According to ωB97M-V/SMD//B3LYP-D4, HF₂⁻ attack, with NH₄⁺ present, on the B-O bond of the BSG cluster BF₂-OSi(OH)₃ in water (associative reaction path, 1 M etchant as a preformed complex, 3 added explicit waters) (remark: this method missed its lab check; no saddle was found, so a constrained structure stands in for it) has an electronic energy of TS1 (B–F bond formation and H transfer) relative to the separated reactants of -49.0 kJ/mol and a third-step (B–O bond scission) transition-state electronic energy relative to the reactants at infinite separation of -6.3 kJ/mol.

According to RPBE ΔSCF on r2SCAN+rVV10 geometries, a C atom (bonded to H, 2 C and Ru; one of 4 alike) of intact adsorbed tricarbonyl(1,3-cyclohexadiene)ruthenium on bare, unpassivated (110) RuAl (adsorbed at a surface density of 1.00 × 10¹⁴ per cm²) (remark: not checked against measurements) has a core-level C 1s binding-energy shift (relative to C bonded to H, 2 C and Ru in gaseous Ru(chd)(CO)3, a mean over 4 such atoms, after adding the adsorbate-free surface's work function) of -1.99 eV.

At the ωB97M-V//ωB97X-D3(BJ) level, the reactant adduct in the vapor-phase ligand-exchange step HfHCl₃ + BH₃ → HfH₂Cl₂ + BH₂Cl (singlet state) (remark: not checked against measurements) shows an enthalpy relative to the separated reactants at 298 K of -206.3 kJ/mol.

At the TASK on r2SCAN+rVV10 geometries level, a shorted capacitor of tetragonal (P42/nmc) HfO2 (100) between RuAl(110) electrodes (8 cation planes thick, clamped to the polar phase's lattice, pseudocubic indices, fourfold axis in the plane along the polar phase's long axis, CsCl-type RuAl strained to fit the film, abrupt single-domain model) (remark: not checked against measurements; the film's middle turned polar) shows a magnitude of the film's internal electric field along the surface normal of 1.1 MV/cm.

According to ωB97X-D3(BJ), the post-reaction complex of the gas-phase protolysis GaHF₂ + H₂ → GaH₂F + HF (singlet state) has an entropy minus the summed entropies of the isolated reactants, all at 1 bar and 298 K of -106.7 J/(mol K), a F–H distance for the extra bond between the two reactants of 1.57 angstrom, a MBO(F–H) for the additional bond between reactants 1 and 2 of 0.14 and a Hirshfeld charge of the first reactant fragment of -0.08 e.

At the PBEsol ΔSCF on r2SCAN+rVV10 geometries level, a C atom (bonded to 3 H and N; one of 10 alike) of intact adsorbed Ta(NMe2)5 on amorphous InGaZnO₄ with 6.9 OH groups/nm² (adsorbed at a surface density of 0.86 × 10¹⁴ per cm²) (remark: not checked against measurements; one small patch, and a learned potential made the glass; the surface is metastable, as it has a lower form; at best metastable, as a reacted form is lower) shows a C 1s core-level shift referenced to C with 3 H neighbours and one N neighbour in Ta(NMe2)5 vapour of -0.88 eV.

According to DD-r2SCAN, the F-Zn pair (Fᵢ–Zn_{Si}) in diamond cubic silicon in Fd3̄m (total magnetic moment 1 μB for q = 0 and 0 μB for q = -1) (remark: such values missed their lab check) has an Eem^vert (e⁻ capture, initial q = 0) of 0.54 eV, a vertical optical ionization energy, electron to the conduction band, initial charge state -1 of 0.86 eV, a vertical emission energy for radiative hole capture at charge state -1 of 0.29 eV and a vertical photoionization energy for hole emission from charge state 0 of 0.61 eV.

At the HISS level, Sc on Ge's site in rutile GeO2 in P42/mnm (net spin 1 μB at charge 0 and 0 μB at charge -1) shows a generalised configuration coordinate offset ΔQ between the 0 and -1 charge states of 2.37 amu^½ Å and a largest atom displacement on changing charge state, 0/-1 of 0.17 angstrom.